First-principles data

r2SCAN+rVV10 gives cubic GaCsF3 (Fm-3m) a density of 4.93 g cm⁻³, a formation energy with respect to competing phases of 86 meV per atom and a cohesion energy of 4.10 eV atom⁻¹.
G0W0 from r2SCAN gives monoclinic ordered Sc0.125Al0.875N (Cm) a calculated G0W0 band gap of 5.98 eV.
r2SCAN meta-GGA predicts that CuReN2 (P63/mmc) has a formation enthalpy of -0.17 eV atom⁻¹.
r2SCAN+U gives monoclinic ScMg16BiO19 (P21/m) a magnetization M of 0.00 Bohr magnetons per atom.